Calculated properties

Task: estimate the HSE06-D3(BJ)//r2SCAN+rVV10 with a ωB97M-V cluster correction result for the etch step (*O)3Si(CH3) + HF(g) + H2O(g) → (*O)2SiF(CH3) + *OH + H2O(g) (HF breaking the Si-O back bond, with H2O as the proton's relay) on amorphous SiO<sub>2</sub> with a surface Si-CH<sub>3</sub> density of 4.1 nm⁻² (initial d(Si-O) = 1.61, 1.64, 1.66 Å and d(Si-C) = 1.84 Å at the reacting Si, 1.66 Å bond broken, cell area 1.45 nm²) (remark: not checked against measurements; a better way to the gas may need less; may include the release of crowding strain; one patch of a glass that a learned potential made; one site of one small amorphous model).
Answer: desorption energy of the gaseous product 0.62 eV

Q: What does ωB97M-V//r2SCAN+rVV10 give for the etch step (*Si)SiF3 + HCl(g) → *SiH + SiClF3(g) (HCl breaking the last Si-Si back bond; once the site has reacted with 2 HF) on Si(100)-(2×1), with one H on each dimer atom (1.18 nm² cell) (remark: not checked against measurements; a better way to the gas may need less; other bonds change too; the product probably lies well above its usual form)?
A: The desorption energy of the gaseous product is 0.39 eV.

Task: estimate the ωB97M-V//r2SCAN+rVV10 result for the reaction Mg(C5H5)2(g) + H* → MgC5H5* + C5H6(g) (exchange with a surface group; the molecule's C atom bonds to the surface group's H atom, and the rest of the molecule stays on the surface) at a surface N atom on H-covered Al0.25Ga0.75N(000-1) (H on three top atoms in four, 1.04 nm² cell) (remark: not checked against measurements; includes a rearrangement after desorption; one random arrangement of the alloy).
Answer: desorption energy of the gaseous product -0.28 eV

Q: What does HSE06-D3(BJ)//r2SCAN+rVV10 give for the reaction H* + H* → H2(g) (recombinative desorption) at neighbouring atoms of two dimers in one row (Si-H and Si-H) on (001)-(2×1) surface of Ge with a Si surface layer one atom thick, clean away from the reaction site (2.56 nm² slab cell) (remark: not checked against measurements; a bare dimer is flat rather than buckled in some state; a state with two lone dangling bonds may have a lower, spin-polarized form; includes a rearrangement after desorption)?
A: The desorption energy of the gaseous product is -0.18 eV.